First-principles data

| crystal | case | method | remark | result |
|---|---|---|---|---|
| Cl adatom on OH/H-terminated AlN(10-10) (one OH per top Al, one H per top N) | 1.08/nm² coverage | HSE06-D3//r2SCAN+rVV10 | not checked against measurements; the surface is metastable, as it has a lower form | adsorbate binding energy Eb (more negative = stronger binding) -0.72 eV; E_ads (vs. ½ Cl2) 0.59 eV |
| SiH3Cl on Ni/Si-terminated NiSi(111) with preadsorbed Cp (1.9 nm⁻²) | 1.54 nm² of surface per periodic cell | optB88-vdW//rev-vdW-DF2 | the same calculation in rev-vdW-DF2 missed its lab check on clean surfaces; an adsorbed state may be short-lived | adsorption energy ΔE_ads (exothermic negative) -0.50 eV |
| MoF6 adsorbed on Mo(110) precovered with 5.3 H per nm² | 1.12 nm² cell | r2SCAN+rVV10//rev-vdW-DF2 | the same calculation in rev-vdW-DF2 missed its lab check on clean surfaces | adsorption energy ΔE_ads (exothermic negative) -3.34 eV; shift in adsorption energy vs. the clean surface (positive if weaker) 0.03 eV |
| O3 on Ge(100)-(2×1) with each dimer atom capped by a single H | adsorbed without dissociation, 0.78/nm² | rev-vdW-DF2//r2SCAN+rVV10 | not checked against measurements; at best metastable, as a reacted form is lower in r2SCAN+rVV10; a bond of the surface opens | adsorbate binding energy Eb (more negative = stronger binding) -1.80 eV |
| N2 on the (111) surface of rhodium precovered with 11.9 fluorine atoms per nm² | 1.01 nm² of surface per periodic cell | RPBE//rev-vdW-DF2 | the same calculation in rev-vdW-DF2 missed its lab check on clean surfaces | adsorption energy ΔE_ads (exothermic negative) 0.18 eV; shift in adsorption energy vs. the clean surface (positive if weaker) 0.38 eV |
| ZrCl4 on the unpassivated, Ti-terminated (111) surface of TiN | adsorbed without dissociation, 1.08/nm² | vdW-DF2 | the same calculation in r2SCAN+rVV10 missed its lab check; partly dissociated, with a bond stretched by over 18%; at best metastable, as a reacted form is lower in r2SCAN+rVV10 | adsorbate binding energy Eb (more negative = stronger binding) -3.82 eV |
| HF/TaC(100), clean surface | adsorbed without dissociation, 0.78/nm² | RPBE | the same calculation in r2SCAN+rVV10 missed its lab check; at best metastable, as a reacted form is lower in r2SCAN+rVV10 | adsorbate binding energy Eb (more negative = stronger binding) -0.21 eV |
| ZnCl2 on hydroxylated β-Ga2O3(010) (5.8 terminal and 5.8 bridging OH per nm²) | adsorbed without dissociation, 0.73/nm² | RPBE-D3//r2SCAN+rVV10 | not checked against measurements; partly dissociated, with a bond stretched by over 18% | adsorbate binding energy Eb (more negative = stronger binding) -1.57 eV |
| InMe3 adsorbed on amorphous SiO2 with 4.1 Si-CH3 per nm² | adsorbed without dissociation, 0.69/nm² | ωB97M-V//r2SCAN+rVV10 | not checked against measurements; one small patch, and a learned potential made the glass; at best metastable, as a reacted form is lower in r2SCAN+rVV10 | adsorbate binding energy Eb (more negative = stronger binding) -0.74 eV |
| CpH adsorbed on N-terminated ε-TaN(10-11) | - | RPBE//rev-vdW-DF2 | the same calculation in rev-vdW-DF2 missed its lab check | adsorption energy ΔE_ads (exothermic negative) -1.21 eV; E_form using CH4 gas and H2 gas as references 5.29 eV |
| MoF6 on amorphous Si3N4 bearing NH2 and NH at 4.3 and 4.3 per nm², respectively | adsorbed without dissociation, 0.86/nm² | r2SCAN+rVV10 | not checked against measurements; the gap nearly closes, so it's sensitive to the cell and method; one small patch, and a learned potential made the glass; the surface is metastable, as it has a lower form; at best metastable, as a reacted form is lower in r2SCAN+rVV10 | adsorbate binding energy Eb (more negative = stronger binding) -1.23 eV |
| CH3NCH2(ads) on Co(0001) | - | rev-vdW-DF2 | this method missed its lab check | adsorption energy ΔE_ads (exothermic negative) -1.50 eV; ΔE_form with CH4, NH3 and H2 gases as the energy reference 1.61 eV |
| N2H4/NiAl(110), clean surface | adsorbed without dissociation, 1.08/nm² | vdW-DF2 | the same calculation in r2SCAN+rVV10 missed its lab check | adsorbate binding energy Eb (more negative = stronger binding) -0.80 eV |
| Sc(MeCp)3 adsorbed on hydroxylated α-Al2O3(0001), with 15.3 bridging OH per nm² | adsorbed without dissociation, 0.73/nm² | ωB97M-V//r2SCAN+rVV10 | not checked against measurements; partly dissociated, with a bond stretched by over 18% | adsorbate binding energy Eb (more negative = stronger binding) -0.99 eV |
| HF/TiC(100), clean surface | adsorbed without dissociation, 0.82/nm² | vdW-DF2 | the same calculation in r2SCAN+rVV10 missed its lab check; at best metastable, as a reacted form is lower in r2SCAN+rVV10 | adsorbate binding energy Eb (more negative = stronger binding) -0.39 eV |
| tricarbonyl(1,3-cyclohexadiene)ruthenium adsorbed on Ru(0001), with a full layer of H in fcc hollows | adsorbed without dissociation, 0.99/nm² | vdW-DF2 | not checked against measurements | adsorbate binding energy Eb (more negative = stronger binding) -0.53 eV |
| SiH2(NHtBu)2 adsorbed on bare monoclinic HfO2(-111) | adsorbed without dissociation, 0.76/nm² | HSE06-D3//r2SCAN+rVV10 | not checked against measurements; at best metastable, as a reacted form is lower in r2SCAN+rVV10 | adsorbate binding energy Eb (more negative = stronger binding) -2.80 eV |
| SiH3Cl(ads) on clean Cu(111) | adsorbed without dissociation, 1.14/nm² | RPBE | the same calculation in r2SCAN+rVV10 missed its lab check; at best metastable, as a reacted form is lower in r2SCAN+rVV10 | adsorbate binding energy Eb (more negative = stronger binding) 0.28 eV |
| pyrrole adsorbed on diamond(100)-(2×1), with one H on each dimer atom | adsorbed without dissociation, 0.99/nm² | ωB97M-V//r2SCAN+rVV10 | not checked against measurements | adsorbate binding energy Eb (more negative = stronger binding) -0.44 eV |
| H2O adsorbed on Si(100)-(2×1), with one F on each dimer atom | coverage 0.85 per nm², intact | HSE06-D3//r2SCAN+rVV10 | not checked against measurements | adsorbate binding energy Eb (more negative = stronger binding) -0.52 eV |
| SiCl4/InAs(110), clean surface | adsorbed without dissociation, 0.64/nm² | RPBE-D3//r2SCAN+rVV10 | the same calculation in r2SCAN+rVV10 missed its lab check; at best metastable, as a reacted form is lower in r2SCAN+rVV10 | adsorbate binding energy Eb (more negative = stronger binding) -0.39 eV |
| SiHMe3 adsorbed on hydroxylated anatase TiO2(001), with 4.7 terminal OH per nm² | adsorbed without dissociation, 0.78/nm² | ωB97M-V//r2SCAN+rVV10 | not checked against measurements; the real surface's reconstruction is left out | adsorbate binding energy Eb (more negative = stronger binding) -0.52 eV |
| AlEt3 adsorbed on bare Ti(0001) | adsorbed without dissociation, 0.84/nm² | r2SCAN+rVV10 | this method missed its lab check; the slab's magnetism is unchecked; the slab's magnetism is probably much exaggerated; counts from the monomer, though the vapour can be largely dimers; at best metastable, as a reacted form is lower in r2SCAN+rVV10 | adsorbate binding energy Eb (more negative = stronger binding) -2.38 eV |
| H2S adsorbed on fluorinated rutile GeO2(110) with 5.6 terminal and 5.6 bridging F per nm² | adsorbed without dissociation, 0.93/nm² | HSE06-D3//r2SCAN+rVV10 | not checked against measurements; depends on the slab's thickness | adsorbate binding energy Eb (more negative = stronger binding) -0.28 eV |